Simulation summary

amorphous Si72B20Al8 oxynitride with 46% N / r2SCAN+rVV10 (remark: a learned potential made the glass) / density 2.588 g/cc / Young's modulus E 133 GPa / mean number of nearest neighbours around a cation 3.78 / average bond length 1.655 Å / E_form -1.95 eV atom⁻¹
amorphous Fe82P10B8 / r2SCAN (remark: a learned potential made the glass) / density 7.235 g/cc / CN_avg 12.2 / average bond length 2.538 Å / E_form -0.0241 eV atom⁻¹
amorphous 75.8HfO2–24.2Ta2O5 (mol%) / r2SCAN+rVV10 (remark: a learned potential made the glass) / density 8.853 g/cc / Young's modulus E 129 GPa / mean number of nearest neighbours around a cation 6.25 / average bond length 2.065 Å / E_form -3.44 eV atom⁻¹
amorphous Al60Si28B12 oxide / r2SCAN+rVV10 (remark: a learned potential made the glass) / density 2.753 g/cc / Young's modulus E 107 GPa / mean number of nearest neighbours around a cation 4.19 / average bond length 1.721 Å / E_form -3.03 eV atom⁻¹
amorphous Co71B15Hf14 / r2SCAN (remark: a learned potential made the glass) / density 9.975 g/cc / CN_avg 12.1 / average bond length 2.520 Å / E_form -0.0800 eV atom⁻¹
amorphous 63HfO2–26La2O3–11Ta2O5 (mol%) / r2SCAN+rVV10 (remark: a learned potential made the glass) / density 8.026 g/cc / Young's modulus E 111 GPa / mean number of nearest neighbours around a cation 6.64 / average bond length 2.257 Å / E_form -3.67 eV atom⁻¹
amorphous Ge52Zr30Al18 oxide / r2SCAN+rVV10 (remark: a learned potential made the glass) / density 4.336 g/cc / Young's modulus E 82.1 GPa / mean number of nearest neighbours around a cation 4.88 / average bond length 1.907 Å / E_form -2.52 eV atom⁻¹
a-Al0.49Si0.28Hf0.23O0.823N0.621 / r2SCAN+rVV10 (remark: a learned potential made the glass) / density 4.957 g/cc / Young's modulus E 170 GPa / mean number of nearest neighbours around a cation 4.63 / average bond length 1.902 Å / E_form -2.39 eV atom⁻¹
amorphous 75Al2O3–25Y2O3 (mol%) / r2SCAN+rVV10 (remark: a learned potential made the glass) / density 3.825 g/cc / Young's modulus E 136 GPa / mean number of nearest neighbours around a cation 5.04 / average bond length 1.971 Å / E_form -3.40 eV atom⁻¹
amorphous Y53Al35Zr12 oxide / r2SCAN+rVV10 (remark: a learned potential made the glass) / density 4.680 g/cc / Young's modulus E 124 GPa / mean number of nearest neighbours around a cation 5.77 / average bond length 2.153 Å / E_form -3.63 eV atom⁻¹
amorphous 84.4HfO2–11.6Y2O3–4Al2O3 (mol%) / r2SCAN+rVV10 (remark: a learned potential made the glass) / density 8.328 g/cc / Young's modulus E 153 GPa / mean number of nearest neighbours around a cation 6.32 / average bond length 2.135 Å / E_form -3.74 eV atom⁻¹
amorphous 49.7SiO2–24.2B2O3–26.1ZnO (mol%) / r2SCAN+rVV10 (remark: a learned potential made the glass) / density 2.665 g/cc / Young's modulus E 54.0 GPa / mean number of nearest neighbours around a cation 3.67 / average bond length 1.622 Å / E_form -2.56 eV atom⁻¹
amorphous 86.5SiO2–8.1B2O3–5.4GeO2 (mol%) / r2SCAN+rVV10 (remark: a learned potential made the glass) / density 2.252 g/cc / Young's modulus E 55.9 GPa / mean number of nearest neighbours around a cation 3.85 / average bond length 1.597 Å / E_form -2.84 eV atom⁻¹
amorphous 95In2O3–5Al2O3 (mol%) / r2SCAN+rVV10 (remark: a learned potential made the glass) / density 6.731 g/cc / Young's modulus E 109 GPa / mean number of nearest neighbours around a cation 5.55 / average bond length 2.144 Å / E_form -1.85 eV atom⁻¹
a-In16Se84 / r2SCAN+rVV10 (remark: a learned potential made the glass) / density 4.776 g/cc / Young's modulus E 18.9 GPa / average bond length 2.545 Å / E_form -0.153 eV atom⁻¹
amorphous 85.7SiO2–14.3P2O5 (mol%) / r2SCAN+rVV10 (remark: a learned potential made the glass) / density 2.261 g/cc / Young's modulus E 57.1 GPa / mean number of nearest neighbours around a cation 4.02 / average bond length 1.605 Å / E_form -2.77 eV atom⁻¹
amorphous 73.7ZrO2–5.3Ga2O3–21.1TeO2 (mol%) / r2SCAN+rVV10 (remark: a learned potential made the glass) / density 5.413 g/cc / Young's modulus E 104 GPa / mean number of nearest neighbours around a cation 5.82 / average bond length 2.091 Å / E_form -2.99 eV atom⁻¹
a-Sb25As5Te45Se25 / r2SCAN+rVV10 (remark: a learned potential made the glass) / density 5.518 g/cc / Young's modulus E 17.6 GPa / CN_avg 2.50 / average bond length 2.752 Å / E_form -0.0280 eV atom⁻¹
amorphous 58.5SiO2–17La2O3–24.6TiO2 (mol%) / r2SCAN+rVV10 (remark: a learned potential made the glass) / density 3.996 g/cc / Young's modulus E 81.5 GPa / mean number of nearest neighbours around a cation 5.24 / average bond length 2.055 Å / E_form -3.30 eV atom⁻¹
amorphous 80Al2O3–20B2O3 (mol%) / r2SCAN+rVV10 (remark: a learned potential made the glass) / density 3.036 g/cc / Young's modulus E 152 GPa / mean number of nearest neighbours around a cation 4.36 / average bond length 1.754 Å / E_form -3.07 eV atom⁻¹
amorphous 83.1SiO2–9.3Al2O3–7.7ZrO2 (mol%) / r2SCAN+rVV10 (remark: a learned potential made the glass) / density 2.468 g/cc / Young's modulus E 67.7 GPa / mean number of nearest neighbours around a cation 4.03 / average bond length 1.671 Å / E_form -3.01 eV atom⁻¹
amorphous 64.2HfO2–32.1ZrO2–3.6La2O3 (mol%) / r2SCAN+rVV10 (remark: a learned potential made the glass) / density 7.998 g/cc / Young's modulus E 147 GPa / mean number of nearest neighbours around a cation 6.55 / average bond length 2.153 Å / E_form -3.71 eV atom⁻¹
amorphous Si57Sc29Al14 oxide / a learned potential / density 2.649 g/cc / number density of atoms 72.37 atoms/nm³ / mean cation co-ordination number 4.482
amorphous 63SiO2–37MgO (mol%) / r2SCAN+rVV10 (remark: a learned potential made the glass) / density 2.602 g/cc / Young's modulus E 85.2 GPa / mean number of nearest neighbours around a cation 4.24 / average bond length 1.787 Å / E_form -2.97 eV atom⁻¹